HSE06 on r2SCAN geometries predicts that an In atom (bonded to 5 O and 1 H; to 6 O without the defect; 2.00 Å from the defect) at an O vacancy holding one H (charge +1; as H on metal; the missing O was bonded to 3 In; nearest metals In at 2.0 Å, In at 2.1 Å, In at 2.8 Å, In at 3.3 Å and In at 3.7 Å) in amorphous In-Zn oxide (In:Zn = 2:1) (remark: such values missed their lab check, which had only other elements; a learned potential made the glass; the sign means little, as η is near 1) has a C_Q (e²qQ/h) of ¹¹⁵In of -118 MHz. rev-vdW-DF2 on r2SCAN+rVV10 geometries gives the reaction Si-O + HBr → Si-Br + H-O of one molecule with one Si-O bond in porous organosilicate glass (SiCOH) with two methyl groups to three Si (modelled as Si27C18O45H54) (at one 1.62 Å bond picked as typical, with the attacked Si bonded to 4 O, and the leaving O to 2 Si at an angle of 141° to the bond) (remark: not checked against measurements; the glass is a bond-switching model) a pre-reaction complex (PRC) formation energy from the free gas molecule and the empty glass host of -0.33 eV. r2SCAN meta-GGA predicts that an O vacancy holding one H in amorphous In-Ga-Zn oxide (In:Ga:Zn = 4:2:3) (charge 0, with H bonded to In at 1.80 Å, Zn at 1.85 Å, and 2.80 Å from the nearest O) (remark: a learned potential made the glass) has a Bader net charge on hydrogen of -0.41 e. r2SCAN+rVV10//rev-vdW-DF2 gives Nb(CH2)(CH3)2Cl2 adsorbed on Si-terminated NbSi2(10-12) (remark: the same calculation in rev-vdW-DF2 missed its lab check; a bond is so stretched that an adsorbate may be little more than its pieces; some starts fell apart, so it may be short-lived) a formation energy referenced to solid Nb and gas-phase CH₄, HCl and H₂ of -0.94 eV.